r2SCAN gives ZrCuSn (space group Pnma) a maximum ρλ over the transport axes of 29.4 ×10⁻¹⁶ Ω m².

r2SCAN predicts that U2IrC2 (space group I4/mmm, #139) has a bulk modulus B of 180 GPa.

r2SCAN shifted to the HSE06 gap predicts that K3MoH8 (space group I-42m, #121) has an ordinary index no at 589 nm (E ⊥ c) of 1.79 and a refractive index along the c axis at 589 nm of 1.78.

r2SCAN gives BiSc5Se4 (space group Immm, #71) (remark: metallic, and in good metals electrons carry most of the heat) a ratio of bulk modulus to shear modulus of 1.88, a longitudinal sound velocity of 4.91 km/s, a transverse acoustic velocity of 2.74 km/s, a mean sound velocity vm of 3.05 km/s, a Debye temperature (ΘD) of 325 K and a minimum phonon thermal conductivity of 0.74 W m-1 K-1.

r2SCAN gives KRhO3 (space group R-3, #148) a computed minimum direct band gap of 0.31 eV.

r2SCAN predicts that AgSe2O5 (space group Pbcn) has a volume per atom of 15.2 Å³/atom.

r2SCAN+rVV10 predicts that Cs2YPaS4 (space group P2/m, #10) has a mean net atomic charge of Cs from Bader analysis of 0.75 e, a mean net atomic charge of Y from Bader analysis of 1.99 e, a mean net atomic charge of Pa from Bader analysis of 2.06 e and a mean net atomic charge of S from Bader analysis of -1.39 e.

HSE06 gives Ge2SiS4 (space group P21/c) a computed minimum direct band gap of 3.13 eV and a computed band gap including spin-orbit coupling of 3.04 eV.

r2SCAN gives Sc8C5 (space group C2/m) a volume-specific absorption cross-section σ_abs/V of a small sphere in H₂O (400–700 nm) of 16 μm²/μm³ and a volume-specific absorption cross-section σ_abs/V of a small sphere in H₂O (700–1350 nm) of 4.6 μm²/μm³.

r2SCAN gives Au2ZrGa (space group I4/mmm) a volume per atom of 18.2 Å³/atom.

r2SCAN gives ZrCuSi2 (space group P4/nmm, #129) a mean Zr Bader volume of 13.8 Å^3, a mean Cu Bader volume of 12.4 Å^3 and a mean Si Bader volume of 17.8 Å^3.

r2SCAN gives Ag2Au9Ga (space group P4/mmm, #123) a maximum ρλ over the transport axes of 11.3 ×10⁻¹⁶ Ω m².